Computed values

Q: What does HSE06+D3(BJ) give for NbMo$_2$Se$_4$Te$_2$ [P$\bar{6}$m2] (under uniaxial strain of -0.8% in the [11$\bar{2}$0] direction)?
A: The theoretical band gap is 0.00 eV.

Q: What does rVV10 give for C$_4$H$_5$F$_2$NO$_2$ [P2$_1$/c] (pressure: 4.5 GPa)?
A: The theoretical band gap is 5.40 eV.

Task: estimate the HSE06 result for SrCuPb [P6$_3$/mmc] (remark: doubtful: it relaxed to a cell whose proportions differ from the given one's by over 8%).
Answer: theoretical band gap 0.00 eV

Task: estimate the HSE06 result for HfTi$_2$S$_6$ [C2/m].
Answer: theoretical band gap 0.94 eV